Formula, Symmetry, System, Functional, Remark, Result
wurtzite AlN, P63mc, "Re on Al's site, charge +2, 2 unpaired electrons, no free-carrier scattering, 1e20 defects/cm³", r2SCAN + T-matrix and Boltzmann transport, this method missed its lab check on dopants that give free carriers; the defect's scattering is probably a little low; leaves out scattering by the defect's spin or reorientation, "average phonon-defect relaxation rate 1/τ at 2 THz, force-constant change only 0.58 ns⁻¹; average phonon-defect relaxation rate 1/τ at 3 THz, force-constant change only 3.8 ns⁻¹; average phonon-defect relaxation rate 1/τ at 4 THz, force-constant change only 20 ns⁻¹; average phonon-defect relaxation rate 1/τ at 6 THz, force-constant change only 72 ns⁻¹; average phonon-defect relaxation rate 1/τ at 8 THz, force-constant change only 81 ns⁻¹; average phonon-defect relaxation rate 1/τ at 12 THz, force-constant change only 76 ns⁻¹"
diamond (carbon), -, "Mn on a lattice site, charge -1, no free-carrier scattering, 1e20 defects/cm³", HSE06 (partly with r2SCAN force constants) + T-matrix and Boltzmann transport, "the same calculation in r2SCAN missed its lab check on dopants that give free carriers; from a small supercell, whose images affect the defect strongly", "average phonon-defect relaxation rate 1/τ at 4 THz, force-constant change only 0.20 ns⁻¹; average phonon-defect relaxation rate 1/τ at 6 THz, force-constant change only 1.0 ns⁻¹; average phonon-defect relaxation rate 1/τ at 8 THz, force-constant change only 3.5 ns⁻¹; average phonon-defect relaxation rate 1/τ at 12 THz, force-constant change only 26 ns⁻¹; average phonon-defect relaxation rate 1/τ at 16 THz, force-constant change only 210 ns⁻¹; average phonon-defect relaxation rate 1/τ at 24 THz, force-constant change only 100 ns⁻¹"
zinc-blende gallium arsenide, F4̄3m, "F interstitial, charge -1, no free-carrier scattering, 1e20 defects/cm³", HSE06 (partly with r2SCAN force constants) + T-matrix and Boltzmann transport, the same calculation in r2SCAN missed its lab check on dopants that give free carriers; the defect's scattering is probably a little low, "average phonon-defect relaxation rate 1/τ at 0.5 THz, force-constant change only 0.060 ns⁻¹; average phonon-defect relaxation rate 1/τ at 1 THz, force-constant change only 18 ns⁻¹; average phonon-defect relaxation rate 1/τ at 1.5 THz, force-constant change only 16 ns⁻¹; average phonon-defect relaxation rate 1/τ at 2 THz, force-constant change only 35 ns⁻¹; average phonon-defect relaxation rate 1/τ at 3 THz, force-constant change only 38 ns⁻¹; average phonon-defect relaxation rate 1/τ at 4 THz, force-constant change only 7.8 ns⁻¹"
ZnInGaO₄ (indium gallium zinc oxide), R3m, "substitutional P on the Ga site, ordered model, charge +2, no free-carrier scattering, 1e20 defects/cm³", HSE06 (partly with r2SCAN force constants) + T-matrix and Boltzmann transport, "the same calculation in r2SCAN missed its lab check on dopants that give free carriers; the defect's scattering is probably a little low; the real, disordered material conducts heat much less well", "average phonon-defect relaxation rate 1/τ at 0.5 THz, force-constant change only 0.022 ns⁻¹; average phonon-defect relaxation rate 1/τ at 1 THz, force-constant change only 0.28 ns⁻¹; average phonon-defect relaxation rate 1/τ at 1.5 THz, force-constant change only 1.2 ns⁻¹; average phonon-defect relaxation rate 1/τ at 2 THz, force-constant change only 4.2 ns⁻¹; average phonon-defect relaxation rate 1/τ at 3 THz, force-constant change only 42 ns⁻¹; average phonon-defect relaxation rate 1/τ at 4 THz, force-constant change only 58 ns⁻¹"
4H-silicon carbide, -, "substitutional W on the Si site, 4H polytype, quasi-cubic (k) Si site, neutral, 2 unpaired electrons, 1e20 defects/cm³", PBEsol (partly with r2SCAN force constants) + T-matrix and Boltzmann transport, "the same calculation in r2SCAN missed its lab check; leaves out scattering by the defect's spin or reorientation; from a small supercell, whose images affect the defect strongly", "average phonon-defect relaxation rate 1/τ at 2 THz, force-constant change only 0.29 ns⁻¹; average phonon-defect relaxation rate 1/τ at 3 THz, force-constant change only 1.8 ns⁻¹; average phonon-defect relaxation rate 1/τ at 4 THz, force-constant change only 9.5 ns⁻¹; average phonon-defect relaxation rate 1/τ at 6 THz, force-constant change only 100 ns⁻¹; average phonon-defect relaxation rate 1/τ at 8 THz, force-constant change only 100 ns⁻¹; average phonon-defect relaxation rate 1/τ at 12 THz, force-constant change only 57 ns⁻¹"
MgO, Fm-3m, "N on O's site, charge -1, no free-carrier scattering, 1e20 defects/cm³", HSE06 (partly with r2SCAN force constants) + T-matrix and Boltzmann transport, the same calculation in r2SCAN missed its lab check on dopants that give free carriers; the defect's scattering is probably a little low, "average phonon-defect relaxation rate 1/τ at 2 THz, force-constant change only 0.0073 ns⁻¹; average phonon-defect relaxation rate 1/τ at 3 THz, force-constant change only 0.12 ns⁻¹; average phonon-defect relaxation rate 1/τ at 4 THz, force-constant change only 0.72 ns⁻¹; average phonon-defect relaxation rate 1/τ at 6 THz, force-constant change only 7.0 ns⁻¹; average phonon-defect relaxation rate 1/τ at 8 THz, force-constant change only 35 ns⁻¹; average phonon-defect relaxation rate 1/τ at 12 THz, force-constant change only 67 ns⁻¹"
beta-gallium oxide, -, "substitutional P on the O site, threefold (two tetrahedral Ga neighbors) O site, charge +1, P relaxed off the site, no free-carrier scattering, 1e20 defects/cm³", r2SCAN + T-matrix and Boltzmann transport, this method missed its lab check on dopants that give free carriers; the defect's scattering is probably a little low; the longest shear waves are probably too slow, "average phonon-defect relaxation rate 1/τ at 1 THz, force-constant change only 0.30 ns⁻¹"
α-alumina, -, "substitutional Ni on the Al site, charge +1, no free-carrier scattering, 1e20 defects/cm³", HSE06 (partly with r2SCAN force constants) + T-matrix and Boltzmann transport, the same calculation in r2SCAN missed its lab check on dopants that give free carriers; the defect's scattering is probably a little low, "average phonon-defect relaxation rate 1/τ at 2 THz, force-constant change only 0.10 ns⁻¹; average phonon-defect relaxation rate 1/τ at 3 THz, force-constant change only 0.57 ns⁻¹; average phonon-defect relaxation rate 1/τ at 4 THz, force-constant change only 1.9 ns⁻¹; average phonon-defect relaxation rate 1/τ at 6 THz, force-constant change only 11 ns⁻¹; average phonon-defect relaxation rate 1/τ at 8 THz, force-constant change only 32 ns⁻¹; average phonon-defect relaxation rate 1/τ at 12 THz, force-constant change only 62 ns⁻¹"